Calculated properties

- Mg5Y3 (Cmmm): r²SCAN mean energy of a set of vacancies 1.42 eV